First-principles data

| formula | case | functional | remark | result |
|---|---|---|---|---|
| ligand substitution [Al(C2H3O2)2(H2O)4]⁺ + C2H3O2⁻ → [Al(C2H3O2)3(H2O)3] + H2O in aqueous solution | ligand, in any protonation state: acetate | LC-ωPBE-D3(BJ)/SMD//B3LYP-D4 with no outer waters | the same calculation in ωB97M-V/SMD missed its lab check; the method's mean absolute error on like measurements is 8.8 log units | decadic logarithm of the complexation constant at 25 °C 9.6 |
| the aqueous equilibrium [Co(H2O)6]³⁺ + C3H4N2 ⇌ [Co(C3H4N2)(H2O)5]³⁺ + H2O | ligand, in any protonation state: imidazole | r²SCAN-D4/SMD//B3LYP-D4 with no outer waters | the same calculation in ωB97M-V/SMD missed its lab check; the method's mean absolute error on like measurements is 8.8 log units; a ligand is largely a radical, so the oxidation state is only formal; a species may have a lower form | decadic logarithm of the complexation constant at 25 °C 3.8 |
| the aqueous equilibrium [Cu(NH2OH)(H2O)5]²⁺ + NH2OH ⇌ [Cu(NH2OH)2(H2O)4]²⁺ + H2O | ligand, in any protonation state: hydroxylamine | PBE0-D3(BJ)/SMD//B3LYP-D4 with no outer waters | the same calculation in ωB97M-V/SMD missed its lab check; the method's mean absolute error on like measurements is 8.8 log units | decadic logarithm of the complexation constant at 25 °C 5.0 |
| [Cu(NH3)4(H2O)]^2+ + NH3 <=> [Cu(NH3)5]^2+ + H2O (aqueous) | - | ωB97M-V/SMD//B3LYP-D4 with 12 explicit outer waters | this method missed its lab check; the method's mean absolute error on like measurements is 1.8 log units | decadic logarithm of the complexation constant at 25 °C 1.4; ΔrG° at 25 °C -7.9 kJ/mol |